Calculated properties

We ran r2SCAN on beta-Zr (without spin polarization) and found that its formation energy per atom is 0.1 eV per atom.
We ran HSE06 on Nb$_{2}$Ba$_{5}$O$_{10}$ (space group Cmc2$_{1}$, #36) and found that its calculated bandgap is 4.2 eV.
Experiment gives Bi2O3 (α, monoclinic, P21/c) a band gap of 2.8 eV. We ran HSE06 on ε-Bi$_{2}$O$_{3}$ and found that its calculated bandgap is 3.3 eV.
We ran r2SCAN on the (001) surface of Ti8Sb (space group I4/mmm) and found that its electron work function is 3.7 eV.
We ran HSE06 on V$_{7}$RuSc$_{8}$O$_{32}$ (space group C2, #5) and found that its calculated bandgap is 2.4 eV.
When interstitial H in CdZn3Te4 (space group P-43m) is calculated with the study of a defect in DD-RSH-CAM (with r2SCAN+rVV10's lattice and size correction), the E$_{A}$ − E$_{VBM}$ of the defect (DD-RSH-CAM) is 1.30 eV, the deepest defect level from the nearest band edge (DD-RSH-CAM) is 1.20 eV, the H$_{i}$ donor transition level below the CBM, calculated with DD-RSH-CAM is 1.20 eV and the DD-RSH-CAM formation energy of H_i⁺ at the VBM referenced to H$_{2}$ gas is 1.13 eV.
We ran r2SCAN+rVV10 on the (110) surface of LaC2IO6 (space group C2/c) and found that its IP is 6.7 eV.
When the AlMg$_{4}$Sc$_{3}$(015) surface (space group Immm, #71) is calculated with r2SCAN, the surface energy σ is 1.2 J/m².
We ran HSE06 on ThCu$_{2}$K$_{2}$Te$_{4}$ (space group C2/m, #12) and found that its calculated lowest direct bandgap is 1.01 eV.
When the (0001) surface of SbTe2 (space group P-3m1) is calculated with r2SCAN+rVV10, the surface energy σ is 0.2 J/m².
We ran r2SCAN on GaHo$_{3}$O$_{6}$ (space group Cmc2$_{1}$, #36) and found that its bulk modulus B is 160 GPa.
When the NiTi$_{2}$Si$_{2}$(20-1) surface (space group C2/m, #12) is calculated with the study of adsorption in HSE06+D4 (starting from r2SCAN's structures), the energy of adsorption of chlorine from D4-corrected HSE06 is -2.24 eV.
When CoSbSe (space group P2/m, #10) is calculated with r2SCAN+rVV10, the formation energy per atom is -0.2 eV per atom.
We ran r2SCAN+D4 on LiC$_{5}$O$_{4}$NH$_{8}$ (space group P1, #1) and found that its bulk modulus B is 34 GPa.
When NdP3O9·3H2O (space group P-6) is calculated with r2SCAN (remark: 4f moments left out), the net magnetization is 0.0 Bohr magnetons per atom.
We ran r2SCAN on Hf2ZnSb3 (space group P-4m2) and found that its bulk modulus B is 97 GPa.
We ran the study of doping limits (r2SCAN, against HSE06's band edges) on chalcopyrite BeGeAs$_{2}$ and found that its n-type Fermi-level limit below E$_{C}$ is 0.12 eV and its p-type pinning energy relative to the VBM is -0.46 eV.
We ran r2SCAN on TlSc$_{31}$O$_{64}$ (space group Cm, #8) and found that its formation energy per atom is -3.1 eV per atom.
When the WSr$_{3}$N$_{4}$(110) surface (space group Pmn2$_{1}$, #31) is calculated with r2SCAN, the IP is 2.2 eV.
We ran r2SCAN on AlCuSiO$_{4}$ (space group I-4, #82) (without spin polarization) and found that its formation energy per atom is -2.5 eV per atom.
We ran r2SCAN on CdBi$_{2}$O$_{4}$ (space group P-1, #2) and found that its density ρ is 7.95 g/cm3, its energy relative to competing phases is 54 meV per atom and its energy of cohesion is 3.66 eV per atom.
We ran r2SCAN+rVV10 on LaCCl (space group C2/m) and found that its atomic volume is 23 A^3/atom.
When K$_{2}$Cu(C$_{2}$H$_{3}$O$_{2}$N$_{3}$)$_{2}$·4H$_{2}$O (space group P2$_{1}$/c, #14) is calculated with r2SCAN, the bulk modulus B is 21 GPa.
When BeLiAs (space group P4/nmm, #129) is calculated with r2SCAN, the calculated bandgap is 1.4 eV.